Tutton's salt Cs₂Mg(SO₄)₂·6H₂O | r²SCAN+U+rVV10 | elastic shear modulus 10 GPa | Young's modulus 26 GPa
L21 GdAg₂In | r²SCAN | elastic shear modulus 26 GPa | Young's modulus 71 GPa
Bi₂GeO₅ (space group Cmc2₁) | r²SCAN+rVV10 | elastic shear modulus 47 GPa | Young's modulus 117 GPa
Mn₂TiO₆ (space group P-31m) | r²SCAN+U | elastic shear modulus 138 GPa | Young's modulus 348 GPa
Fe3SnGe2 (space group P6/mmm) | r²SCAN | elastic shear modulus 60 GPa | Young's modulus 153 GPa
CrIrO₄ (space group Cmmm) | r²SCAN | elastic shear modulus 115 GPa | Young's modulus 299 GPa
ordered Mg₀.₅Cd₀.₅Se (space group Pmn2₁) | r²SCAN+rVV10 | elastic shear modulus 16 GPa | Young's modulus 43 GPa
Al₅TaN₆ (space group C2/m) | r²SCAN | elastic shear modulus 150 GPa | Young's modulus 379 GPa
BaAg₂SiTe₄ (space group I222) | r²SCAN+rVV10 | elastic shear modulus 13 GPa | Young's modulus 34 GPa
Sc₄Zr₃O₁₂ (space group P-1) | r²SCAN | elastic shear modulus 79 GPa | Young's modulus 209 GPa
HfFe₆Ga₆ (space group Immm) | r²SCAN | elastic shear modulus 77 GPa | Young's modulus 195 GPa
C54 TiSi2 (space group Fddd) | r²SCAN | elastic shear modulus 123 GPa | Young's modulus 290 GPa; vs expt.: shear modulus = 115 GPa, Young's modulus = 255.6 GPa (ceramic, 293 K, hot pressed, grain size 20-30 um)
NaCa3Fe3AlSi8O24 (space group P1) | r²SCAN+U | elastic shear modulus 65 GPa | Young's modulus 166 GPa
EuMg2H6 (space group P4/mmm) | r²SCAN | elastic shear modulus 27 GPa | Young's modulus 67 GPa
Mn₅GeSi₂ (space group Amm2) | r²SCAN | elastic shear modulus 81 GPa | Young's modulus 204 GPa
antiperovskite Na₃OBr | r²SCAN | elastic shear modulus 25 GPa | Young's modulus 62 GPa
Y2SeS2 (space group Immm) | r²SCAN | elastic shear modulus 28 GPa | Young's modulus 72 GPa
B1 BaO | r²SCAN+rVV10 | elastic shear modulus 38 GPa | Young's modulus 99 GPa; vs expt.: shear modulus = 36.7 GPa (rock salt, 280 K, adiabatic, Hill average of single-crystal constants, ultrasonic pulse)
InBi (space group F-43m) | r²SCAN+rVV10 | elastic shear modulus 17 GPa | Young's modulus 44 GPa
C₆H₇O₂N₃ (space group P2₁2₁2₁) | r²SCAN+D4 | elastic shear modulus 9 GPa | Young's modulus 23 GPa
beta-Na₂CuP₂O₇ | r²SCAN+U | elastic shear modulus 27 GPa | Young's modulus 69 GPa
Fe₆Ga₅ (space group C2/m) | r²SCAN | elastic shear modulus 67 GPa | Young's modulus 172 GPa
Ti₃N₂ (space group R-3c) | r²SCAN | elastic shear modulus 143 GPa | Young's modulus 359 GPa
Ag2CdGeTe4 (space group I-4) | r²SCAN | elastic shear modulus 14 GPa | Young's modulus 38 GPa